Formula  Space group  Case  Functional  Remark  Result
AlPN₂  P6̄m2, no. 187  -  PBE+D3(BJ)  doubtful  mean Fermi velocity 4.836 10⁵ m/s
Ti-Mo compound TiMo  Cmmm, no. 65  +1% uniaxial deformation along [010], cell otherwise fixed  PBE  without LO-TO splitting  highest zone-center phonon frequency 225 cm⁻¹
ordered In₀.₂₅Al₀.₇₅P₀.₂₅As₀.₇₅  Pm, no. 6  -  LDA  -  formation energy -0.4 eV per atom
Ge₉Sn₂Si  Cm, no. 8  uniaxial strain ∥ [001]: +0.75%  GFN1-xTB (tight binding)  -  energy relative to the unstrained cell 0.351 meV/atom; uniaxial stress, positive in tension 0.616 GPa
ordered HfSe₁.₅Te₀.₅  -  two-dimensional (2D) nanosheet, biaxially strained in plane by +0.8%  PET-OMAD-S (machine-learned potential)  -  energy relative to the unstrained cell 1.003 meV/atom; mean in-plane stress, positive in tension 0.491 N/m
Ga₄N₃Cl₃  -  two-dimensional (2D) nanosheet, +2% uniaxial strain along the shortest lattice vector, other dimensions fixed  LDA  -  mean electron effective mass 0.33 electron masses
PdNi₃SiGe₃  Pm, no. 6  -  SCAN  -  density of states within about 0.2 eV of the Fermi level 0.291 states/eV per atom
Cs2AgInI6  Fm-3m  -  PBE+D3(BJ)  -  formation energy -1.3 eV per atom
SnSSe  -  two-dimensional (2D) nanosheet, biaxially strained in plane by -1.2%  PBEsol  -  energy relative to the unstrained cell 3.320 meV/atom; mean in-plane stress, positive in tension -1.097 N/m
ordered Ga₀.₂₅In₀.₇₅N  P4̄3m, no. 215  -  r2SCAN  doubtful: the gap is so narrow that the bands may be inverted  mean electron effective mass 0.03 electron masses
ordered Sn₀.₁Si₀.₄Ge₀.₅  Imm2, no. 44  -  PET-OMAD-S (machine-learned potential)  -  bulk modulus 70 GPa
Li₂TaAsO₆  R3, no. 146  -  PBE  -  computed smallest direct gap 3.174 eV
ordered Cd₀.₅Hg₀.₅S  R3m, no. 160  uniaxial strain ∥ [112̄0]: +1%  PBE  -  energy relative to the unstrained cell 0.386 meV/atom; uniaxial stress, positive in tension 0.468 GPa
Mn-Pd-Ni compound MnPd₆Ni₅  P4/mmm, no. 123  -  vdW-DF-cx  -  density of states within about 0.4 eV of the Fermi level 1.402 states/eV per atom; spin polarisation near the Fermi level -58.56 %; largest spin moment on one atom 3.928 μB
HgZnS2  P3m1  +1% uniaxial strain along [11-20]  PBEsol  -  computed smallest direct gap 0.164 eV
PdAuCu2Sn2  Cmcm  -  PET-OMAD-S (machine-learned potential)  -  shear modulus (Hill average) 26.01 GPa; Young's modulus (Hill average) 72.50 GPa; highest zone-centre vibration of the computed cell 215.8 cm⁻¹; energy relative to the I4mm order 2.509 meV/atom